Calculated properties

crystal & space group & method & average volume per atom [A^3/atom] \\
\hline
strontium lithium aluminum selenide (SrLi$_{2}$AlSe$_{4}$) & I222, No. 23 & DFT (PBEsol) & 23.1 \\